| crystal | symmetry | functional | net magnetization [Bohr magnetons per atom] |
|---|---|---|---|
| As2 Ca1 Lu1 Ni2 | P63/mmc, No. 194 | r²SCAN | 0.00 |